Simulation summary

| crystal | space group | system | functional | result | experimental value |
|---|---|---|---|---|---|
| trigonal LiNa3S4 | P-3m1 | +2.4% biaxial strain in the (0001) plane | DFT (LDA) | effective mass of electrons 0.83 m_0 | - |
| trigonal Nd2S3 | P-3m1 | - | DFT-PBEsol | ΔH_f -2.0 eV per atom | Nd2S3 (phase not stated): formation enthalpy -1125.5 kJ/mol (298 K) |
| Mn4GaAlB4 | Cmmm | +2% biaxial strain in the (010) plane | DFT-PBEsol | maximum distance from Mn to its first-shell neighbors 2.164 Å; out-of-plane strain normal to (010) -1.954 % | - |
| orthorhombic Hg3InO2 | Pmma | - | MACE-MPA-0 (machine-learned potential) | ΔH_f -0.3 eV per atom | - |
| hexagonal YPdAl | P-62m | -1% biaxial strain in the (11-20) plane | DFT-PBE | out-of-plane strain normal to (11-20) 1.176 % | - |
| tetragonal GdNaO2 | I41/amd | +2% biaxial strain in the (001) plane | DFT-r2SCAN | net spin moment 1.8 μ_B/atom | - |
| Pb2NiWO6 | Fm-3m | - | DFT-PBEsol | V/N 12 Å3/atom | - |
| rhombohedral HfO6Pb2Zr | R3m | - | GW (G₀W₀@PBE) | calculated min. direct gap 3.684 eV | - |
| rhombohedral GeSi | R-3m | - | LAK | incompressibility 81 GPa | - |
| cubic RuSi2 | Fm-3m | - | DFT-PBE | unit cell dimension a 5.679 Å; calculated density 5.701 g/cm^3; mean NN distance 2.459 Å; shortest Ru nearest-neighbor distance 2.459 Å | - |
| BiSbSe3 | - | two-dimensional crystal, +1% biaxial strain in its plane | DFT-r2SCAN | calculated bandgap energy 0.8 eV | - |
| orthorhombic Ni2PtSi8Ti | Cmmm | - | DFT-PBEsol | ΔH_f -0.4 eV per atom | - |